r2SCAN run on rhombohedral Rh3SnSr2 (R-3m) finished: ρ × λ parallel to the c axis = 12.60 10⁻¹⁶ Ω m²
r2SCAN run on Pd3CuZn2 (P4/mmm) finished: ρ × λ parallel to the c axis = 15.71 10⁻¹⁶ Ω m²